{"formula": "ordered HgSe₀.₅S₀.₅", "sg": "P3m1", "xc": "LDA", "remark": "doubtful: it includes the strain energy of another functional's geometry", "formation energy [eV per atom]": -0.25}
{"formula": "PdPtNi₂Ge₄", "sg": "Pm", "case": "1:1 superlattice", "xc": "PBE", "formation energy [eV per atom]": -0.38}
{"formula": "Ag₂TaNbO₆", "sg": "R32", "case": "2:2 superlattice", "xc": "r²SCAN", "density [g/cm³]": 8.011, "mean distance to the nearest neighbour [Å]": 2.080, "lattice constant a [Å]": 5.522, "lattice constant c [Å]": 27.58, "mean distance from Ta to its 6 nearest neighbours [Å]": 1.993, "mean distance from Nb to its 6 nearest neighbours [Å]": 1.993}
{"formula": "NbPbSi2C2Sn2", "sg": "Pm", "case": "1 + 1 superlattice", "xc": "PBEsol", "volume [Å³ per atom]": 17.5}
{"formula": "ZrS2", "case": "sheet", "xc": "r²SCAN", "ionization potential [eV]": 6.71}
{"formula": "MgFeS2O8", "sg": "C2/m", "case": "1 + 1 superlattice", "xc": "PBE", "net magnetic moment [μB per atom]": 0.33}
{"formula": "K2PtS2", "sg": "Immm", "xc": "LDA", "mean electron effective mass [electron masses]": 0.62}
{"formula": "InGaSeTe", "case": "sheet", "xc": "rev-vdW-DF2", "remark": "doubtful", "electron affinity [eV]": 4.64}
{"formula": "YHO2", "sg": "P21/m", "xc": "MACE-MPA-0 (machine-learned potential)", "formation energy [eV per atom]": -2.80}
{"formula": "AgAu", "sg": "P3m1", "case": "2:2 superlattice", "xc": "CHGNet 0.3.0 (machine-learned potential)", "volume [Å³ per atom]": 17.9}
{"formula": "Sr₆SnGeO₂", "sg": "P4/mmm", "case": "1:1 superlattice", "xc": "r²SCAN", "volume [Å³ per atom]": 26.5}
{"formula": "wurtzite AlN", "sg": "P63mc", "xc": "GLLB-SC", "hole mass (harmonic mean over directions) [m_e]": 0.741}